First-principles data

## monoclinic Ti3Cs4S14 [#15]
hybrid DFT (HSE06) results
calculated band gap: 2.28 eV

## cubic Ga4Ni4Y3 [#217]
DFT (r2SCAN) results
shear modulus: 38 GPa
Young's modulus: 103 GPa

## triclinic NbSe2Br2 [#2]
hybrid DFT (HSE06) results
calculated band gap: 1.85 eV

## monoclinic SnTi3O8 [#3]
DFT (r2SCAN) results
volume: 10.8 Å³/atom

## monoclinic CuNdTe2 (110) [#14]
DFT (r2SCAN) results
surface energy: 0.42 J/m2

## orthorhombic HfPbS3 [#62]
hybrid DFT (HSE06) results
calculated band gap: 2.16 eV

## monoclinic Zr8C2N3 [#12]
DFT (r2SCAN) results
bulk modulus: 181 GPa

## orthorhombic GeTe [#63]
Boltzmann equation in r2SCAN+D4 results
remark: without scattering by electrons
mean lattice thermal conductivity in r2SCAN with dispersion forces at 300 K: 4.2 W/(m K)
lattice thermal conductivity in its worst direction at 300 K by the Boltzmann equation in r2SCAN: 0.78 W/(m K)
ratio of the best direction's lattice thermal conductivity to the worst's at 300 K by the Boltzmann equation in r2SCAN: 7.66
expt.: GeTe (rhombohedral, R3m): thermal conductivity 3.37 W/(m K) (polycrystal, 7.8e+20 carriers per cm³, 298 K, lattice part)

## monoclinic In5CuTe8 (100) [#5]
r2SCAN+rVV10 results
remark: may be polar
surface energy: 0.52 J/m2

## rhombohedral InZnPSe [#160]
strained cells' levels (r2SCAN, without spin-orbit coupling) results
holes' deformation potential: 2.4 eV

## orthorhombic IrLa3Si2 [#62]
DFT (r2SCAN) results
shear modulus: 28 GPa
Young's modulus: 72 GPa

## YMoN3 [C2/c], (22-1) surface
r2SCAN+rVV10 results
surface energy: 1.50 J/m2

## Al4SiC4 [P63mc]
DFT (r2SCAN) results
density: 3.03 g/cm³
energy above competing phases: 51 meV/atom
cohesive energy: 5.69 eV/atom
expt.: density 3.03 g/cm³ (hexagonal)

## CaRhAl [Pbcm]
anisotropic Eliashberg theory in r2SCAN results
superconducting temperature by anisotropic Eliashberg theory in r2SCAN, with any correction for spin-orbit coupling: 2.7 K

## hexagonal Sn2Mo [#180]
vdW-DF-cx results
density: 9.01 g/cm³
energy above competing phases: -19 meV/atom
states at Fermi level: 0.44 per eV per atom

## tetragonal Hf3SiO8 [#121]
hybrid DFT (HSE06) results
calculated least direct gap: 6.60 eV

## monoclinic Ni2ZrY [#11]
DFT (r2SCAN) results
energy of formation: -0.41 eV/atom

## triclinic Li2NiTi4O20P4 [#2]
r2SCAN+U results
shear modulus: 66 GPa
Young's modulus: 166 GPa

## tetragonal Pd7Fe (112) [#139]
DFT (r2SCAN) results
work function: 4.78 eV

## rhombohedral NiY4S3 [#166], spin-orbit: if heavy
isotropic Eliashberg theory in r2SCAN results
superconducting temperature by isotropic Eliashberg theory in r2SCAN, with any correction for spin-orbit coupling: 3.6 K

## HfZrO [P21/c], (001) surface
DFT (r2SCAN) results
surface energy: 2.03 J/m2

## La2SnO5 [C2/c]
r2SCAN+rVV10 results
volume: 17.2 Å³/atom

## monoclinic TiO (101)
DFT (r2SCAN) results
surface energy: 1.43 J/m2

## triclinic Mo3MgS4 [#2]
hybrid DFT (HSE06) results
birefringence at 248 nm on HSE06's bands: 0.275
refractive index at 248 nm on HSE06's bands: 2.68